Calculated properties

Q: What does DFT (r2SCAN) give for CuCmO$_2$ (R$\bar{3}$m, no. 166)?
A: The absolute local spin moment on curium including SOC is 6.22 μ_B.

Task: estimate the r2SCAN+rVV10 result for CrCsTe$_2$ (R3m, no. 160).
Answer: magnitude of the Cr spin magnetic moment with spin-orbit coupling 3.26 μ_B and magnitude of the Te spin magnetic moment with spin-orbit coupling 0.15 μ_B

Q: What does r2SCAN+rVV10 give for TlCuRhCl6 (C2)?
A: The magnitude of the Cu spin magnetic moment with spin-orbit coupling is 0.57 μ_B and the net spin moment μ$_S$ from a spin-orbit calculation is 1.00 μB per formula unit.

Q: What does r2SCAN+U give for F$_6$Na$_2$W (P4$_2$/mnm, no. 136)?
A: The magnitude of the W spin magnetic moment with spin-orbit coupling is 0.90 μ_B and the net spin moment μ$_S$ from a spin-orbit calculation is 1.94 μB per formula unit.

Task: estimate the r2SCAN+rVV10 result for Rb3PuSb2Te6 (C2/m).
Answer: magnitude of the Pu spin magnetic moment with spin-orbit coupling 4.80 μ_B

Q: What does DFT (r2SCAN) give for BaCePb (P4/nmm, no. 129)?
A: The magnitude of the Ce spin magnetic moment with spin-orbit coupling is 1.46 μ_B and the net spin moment μ$_S$ from a spin-orbit calculation is 2.06 μB per formula unit.

Task: estimate the r2SCAN+U result for Ba2CoWO6 (Fm-3m).
Answer: magnitude of the Co spin magnetic moment with spin-orbit coupling 2.65 μ_B

Q: What does r2SCAN+U give for Br$_6$KNaPu (P$\bar{3}$1c, no. 163)?
A: The magnitude of the Pu spin magnetic moment with spin-orbit coupling is 3.83 μ_B and the net spin moment μ$_S$ from a spin-orbit calculation is 3.87 μB per formula unit.

Q: What does r2SCAN+U give for MnO$_6$SnTe (P321, no. 150)?
A: The magnitude of the Mn spin magnetic moment with spin-orbit coupling is 4.23 μ_B and the net spin moment μ$_S$ from a spin-orbit calculation is 1.67 μB per formula unit.

Task: estimate the DFT (r2SCAN) result for Cs$_2$F$_6$PdTl (Fm$\bar{3}$m, no. 225).
Answer: magnitude of the Pd spin magnetic moment with spin-orbit coupling 0.69 μ_B and net spin moment μ$_S$ from a spin-orbit calculation 1.00 μB per formula unit

Task: estimate the DFT (r2SCAN) result for NpPt$_5$Si (P4/mmm, no. 123).
Answer: magnitude of the Np spin magnetic moment with spin-orbit coupling 2.85 μ_B

Q: What does r2SCAN+U give for HfMnO$_6$Sr$_2$ (Fm$\bar{3}$m, no. 225)?
A: The magnitude of the Mn spin magnetic moment with spin-orbit coupling is 2.56 μ_B.

Task: estimate the r2SCAN+U result for CeCsF$_6$Tl$_2$ (P2$_1$/c, no. 14).
Answer: magnitude of the Ce spin magnetic moment with spin-orbit coupling 0.92 μ_B and net spin moment μ$_S$ from a spin-orbit calculation 0.99 μB per formula unit

Q: What does r2SCAN+U give for F$_8$Li$_2$NpY (I$\bar{4}$, no. 82)?
A: The magnitude of the Np spin magnetic moment with spin-orbit coupling is 3.37 μ_B and the net spin moment μ$_S$ from a spin-orbit calculation is 3.88 μB per formula unit.

Task: estimate the DFT (r2SCAN) result for Ti2MnNiIr2Ga2 (P-4m2).
Answer: magnitude of the Ti spin magnetic moment with spin-orbit coupling 0.18 μ_B, magnitude of the Mn spin magnetic moment with spin-orbit coupling 3.44 μ_B, magnitude of the Ni spin magnetic moment with spin-orbit coupling 0.56 μ_B and net spin moment μ$_S$ from a spin-orbit calculation 2.56 μB per formula unit

Task: estimate the DFT (r2SCAN) result for CoIrPt (I4mm).
Answer: magnitude of the Co spin magnetic moment with spin-orbit coupling 2.07 μ_B, magnitude of the Ir spin magnetic moment with spin-orbit coupling 0.41 μ_B and magnitude of the Pt spin magnetic moment with spin-orbit coupling 0.17 μ_B